Computed values

With r2SCAN+rVV10, we obtain for delafossite CuInO2 (space group R-3m, No. 166) a total magnetic moment per atom of 0.0 μ_B/atom. Calculations on AgCd2InS4 (space group Cm, No. 8) with r2SCAN+rVV10 yield a total magnetic moment per atom of 0.0 μ_B/atom. Calculations on Ba3Bi2O6 (space group I4/mmm, No. 139) with r²SCAN yield a total magnetic moment per atom of 0.0 μ_B/atom. Calculations on CdGaSbS (space group I2_12_12_1, No. 24) with r²SCAN yield a total magnetic moment per atom of 0.0 μ_B/atom. With r²SCAN, we obtain for TaZn5 (space group Cmmm, No. 65) a total magnetic moment per atom of 0.0 μ_B/atom. Calculations on Cu11CoIn4S16 (space group P-4) with r2SCAN+rVV10 yield a total magnetic moment per atom of 0.0 μ_B/atom. Calculations on Zn2AsP (space group P2_12_12_1, No. 19) with r2SCAN+rVV10 yield a total magnetic moment per atom of 0.0 μ_B/atom. With r²SCAN, we obtain for Tc7C (space group P2_1, No. 4) a total magnetic moment per atom of 0.0 μ_B/atom. Calculations on Cs7Pb7O9(BO3) (space group R3, No. 146) with r²SCAN yield a total magnetic moment per atom of 0.0 μ_B/atom. With r2SCAN+D4, we obtain for Bi2S3 (space group R-3m, No. 166) a total magnetic moment per atom of 0.0 μ_B/atom. With r²SCAN, we obtain for NiPd3Cu4 (space group Im-3m) a total magnetic moment per atom of 0.1 μ_B/atom. Calculations on Sn2SbAs2 (space group R-3m, No. 166) with vdW-DF3-opt2 yield a total magnetic moment per atom of 0.0 μ_B/atom. Calculations on MnFeSi4 (space group Cmce, No. 64) with r²SCAN yield a total magnetic moment per atom of 0.0 μ_B/atom. Calculations on Heusler Ru2HfSn (space group Fm-3m, No. 225) with r²SCAN yield a total magnetic moment per atom of 0.0 μ_B/atom. Calculations on Sr6La2Al4O15 (space group Cc, No. 9) with HSE06 yield a total magnetic moment per atom of 0.0 μ_B/atom. Calculations on NiSc4N3 (space group P4/mmm, No. 123) with r²SCAN yield a total magnetic moment per atom of 0.0 μ_B/atom. Calculations on V3NiB5 (space group Cmcm, No. 63) with r²SCAN (remark: the magnetic order is undecided) yield a total magnetic moment per atom of 0.0 μ_B/atom. With r²SCAN, we obtain for V3N (space group C222_1, No. 20) a total magnetic moment per atom of 0.0 μ_B/atom. With r²SCAN, we obtain for V6MnFe3 (space group R-3m, No. 166) a total magnetic moment per atom of 0.0 μ_B/atom. Calculations on LaScPd2Bi2 (space group R3m, No. 160) with PBEsol yield a total magnetic moment per atom of 0.0 μ_B/atom. Calculations on Al4SiO8 (space group P-4m2) with r²SCAN yield a total magnetic moment per atom of 0.0 μ_B/atom. With r2SCAN+U, we obtain for CuO (space group P-1, No. 2) a total magnetic moment per atom of 0.0 μ_B/atom. Calculations on HgS (space group Pnma, No. 62) with r²SCAN yield a total magnetic moment per atom of 0.0 μ_B/atom. Calculations on CdRh2S4 (space group Fd-3m, No. 227) with r²SCAN yield a total magnetic moment per atom of 0.0 μ_B/atom. With r²SCAN, we obtain for La5Sn2O12 (space group C2/m) a total magnetic moment per atom of 0.1 μ_B/atom. Calculations on Fe4Sb2O9 (space group Pbam, No. 55) with r2SCAN+U yield a total magnetic moment per atom of 0.0 μ_B/atom. Calculations on Sc(C2H3O3N2)(OH)F (space group P21) with HSE06 yield a total magnetic moment per atom of 0.0 μ_B/atom. Calculations on Sn(O2)2 (space group I41/amd) with r2SCAN+rVV10 yield a total magnetic moment per atom of 0.0 μ_B/atom. Calculations on SnSi (space group P63mc) with HSE06 yield a total magnetic moment per atom of 0.0 μ_B/atom. With HSE06, we obtain for Sr2AlSbO6 (space group Fm-3m) a total magnetic moment per atom of 0.0 μ_B/atom. With r2SCAN+rVV10, we obtain for HfW2O8 (space group Cmmm, No. 65) (remark: the magnetic order is undecided) a total magnetic moment per atom of 0.0 μ_B/atom. Calculations on Ni2AlSi3 (space group R3m) with r²SCAN yield a total magnetic moment per atom of 0.0 μ_B/atom.